| Compound | Theory | Remark | Energy of substitutional Co relative to the lowest-energy Co configuration there [eV] | Energy of the Co_Nb–v_Nb pair above the most favourable Co configuration there [eV] | ΔE_int for Co (interstitial or interstitialcy, relative to the most stable Co state there) [eV] |
|---|---|---|---|---|---|
| Co diffusion along the Σ5 (210)[001] symmetric tilt grain boundary in bcc Nb | r2SCAN meta-GGA | this method missed its lab check | 0.21 | 0.92 | 0.00 |